Calculated properties

Formula & Space group & System & Method & ΔE vs. the undeformed cell [meV atom⁻¹] & Average in-plane stress (tensile positive) [GPa] \\
\hline
MoW3 & Fm-3m & +2% biaxial strain in the (001) plane, other dimensions held & optB88-vdW & 26.17 & 12.43 \\
27R-SiC & - & -1.2% biaxial strain in the (0001) plane & MACE-MPA-0 (machine-learned potential) & 5.523 & -7.086 \\